Simulation summary

We ran DFT (LDA) on scandium-doped wurtzite AlN (41.7% of cation sites) with dopants only in alternate basal planes (stress-free, Al28Sc20N48 cell) and found that its lattice constant a is 3.268 Å and its c-axis lattice parameter is 5.023 Å.
We ran DFT-r2SCAN on GaN (P6_3mc, No. 186) (wurtzite structure) and found that its a is 3.187 Å and its c-axis lattice parameter is 5.192 Å.
When an (010)-oriented 180° domain boundary in polar orthorhombic Hf0.125Zr0.875O2, space group Pca2_1 (with the tetragonal pattern reversed and the polar layers in register, which is locally Pbca, one random arrangement of 168 sites) is calculated with r²SCAN+rVV10, the lattice parameter a of a single domain is 5.265 Å, the lattice constant b (of a single domain) is 5.056 Å and the lattice parameter c of a single domain is 5.078 Å.
When Y4Rh9Si5 (R-3m, No. 166) is calculated with DFT-r2SCAN, the a (hexagonal axes) is 5.506 Å and the lattice parameter c (hexagonal setting) is 33.478 Å.
When YZnSn (P6_3/mmc, No. 194) is calculated with DFT-r2SCAN, the a is 4.455 Å and the c-axis lattice parameter is 16.159 Å.
In the lab, ReO3 (Pm-3m) shows a = 3.752 Å (ReO3 type). When cubic ReO3 (Pm-3m) is calculated with RPBE, the a is 3.793 Å.
When Ti-doped polar orthorhombic HfO2 (Pca2₁) with Ti on 6.25% of cation sites ((111) film at +1% biaxial strain, one quasi-random Hf30Ti2O64 cell) is calculated with DFT-r2SCAN (remark: not checked against measurements), the lattice constant a is 5.277 Å, the b-axis length is 5.027 Å and the c-axis lattice parameter is 5.058 Å.
We ran DFT-r2SCAN on indium-doped zinc blende Al0.75Sc0.25N, 12.5 at.% on the cation sublattice (stress-free, one quasi-random Al30Sc12In6N48 cell) (remark: not checked against measurements) and found that its lattice constant a is 4.570 Å.
When ferroelectric orthorhombic (Pca2_1) Hf0.5Zr0.5O2 with 3.12% uncompensated oxygen vacancies (per O site) ((111) film at +2% biaxial strain, one quasi-random Hf16Zr16O62 cell) is calculated with r²SCAN+rVV10 (remark: not checked against measurements), the lattice constant a is 5.296 Å, the b-axis length is 5.086 Å and the c-axis lattice parameter is 5.077 Å.
When polar orthorhombic (Pca21) Hf0.5Zr0.5O2 with La on 6.25% of the cation sites and compensating vacancies on 1.56% of the O sites ((001) film at 0% biaxial strain, one quasi-random Hf15Zr15La2O63 cell) is calculated with DFT (LDA) (remark: not checked against measurements), the lattice constant a is 5.225 Å, the b-axis length is 5.022 Å and the c-axis lattice parameter is 5.059 Å.
When polar orthorhombic (Pca21) ZrO2 with Ca on 3.12% of the cation sites and compensating vacancies on 1.56% of the O sites ((001) film at -1% biaxial strain, one quasi-random Zr31CaO63 cell) is calculated with DFT (LDA) (remark: not checked against measurements), the lattice constant a is 5.162 Å, the b-axis length is 4.970 Å and the c-axis lattice parameter is 5.087 Å.
We ran DFT (LDA) on polar orthorhombic (Pca21) Hf0.5Zr0.5O2 with Ba on 3.12% of the cation sites and compensating vacancies on 1.56% of the O sites ((001) film at +2% biaxial strain, one quasi-random Zr16Hf15BaO63 cell) (remark: not checked against measurements) and found that its lattice constant a is 5.321 Å, its b-axis length is 5.099 Å and its c-axis lattice parameter is 4.976 Å.
When rutile TiO2 with 2 Bi for Ti and 1 O vacancy in 8 formula units (lowest arrangement found, stress-free, space group Cm, the ideal rutile cell's axes a ≤ b) is calculated with DFT (LDA) (remark: not checked against measurements), the a is 4.758 Å, the cell length b is 4.758 Å, the c-axis lattice constant is 3.024 Å, the volume per formula unit is 34.11 Å³ and the maximum deviation of the cell angles from 90° is 4.4 degrees.
When Al/P co-substituted anatase TiO2 with 1 Al and 1 P on the Ti sublattice per 16 f.u. (lowest arrangement found, stress-free, space group P1, the ideal anatase cell's axes a ≤ b) is calculated with DFT-PBEsol (remark: not checked against measurements), the a is 3.714 Å, the cell length b is 3.790 Å, the c-axis lattice constant is 9.647 Å, the volume per formula unit is 33.95 Å³ and the maximum deviation of the cell angles from 90° is 0.3 degrees.
We ran r²SCAN+rVV10 on wurtzite AlN with 8.33% Y on the cation sublattice ((0001) film at +2% biaxial strain, one quasi-random Al44Y4N48 cell) (remark: not checked against measurements) and found that its lattice constant a is 3.230 Å and its c-axis lattice parameter is 4.947 Å.
When GaN in the flat-layer P6_3/mmc-type hexagonal structure (planarity imposed), 16.7% of cation sites occupied by Y (clamped to the wurtzite phase's (0001) plane at +3% biaxial strain, one quasi-random Ga40Y8N48 cell) is calculated with DFT-PBEsol (remark: not checked against measurements), the lattice constant a is 3.386 Å and the c-axis lattice parameter is 4.816 Å.